DFT results

rhombohedral LaAgO$_{3}$ (R$\bar{3}$c) / r²SCAN (remark: the magnetic order is undecided) / maximum atomic magnetic moment μ$_{max}$: 0.16 μB / saturation magnetic polarisation J$_{s}$: 0.00 T / magnitude of the spin polarisation P at the Fermi energy: 0.00 % / min(E$_{non}$-FM) − E$_{FM}$: -1 meV per magnetic atom
trigonal tungstia (P$\bar{3}$), temperature: 300 / HSE / BTE-calculated κ$_{latt}$ in the direction of easiest heat flow at 300 K (DFT-HSE06): 7.65 W m-1 K-1 / average isotopically pure lattice thermal conductivity at 300 K (BTE, HSE06): 4.78 W m-1 K-1 / four-phonon scattering fraction for heat-carrying phonons at 300 K (BTE, HSE06): 6.0 % / phonon mean free path at 50% cumulative lattice thermal conductivity at 300 K (BTE, HSE06): 10.7 nm / 300 K lattice thermal conductivity (LTC) along a from the Peierls–Boltzmann equation using HSE06: 3.33 W m-1 K-1 / lattice thermal conductivity along the b axis at 300 K from the Boltzmann transport equation with HSE06: 3.33 W m-1 K-1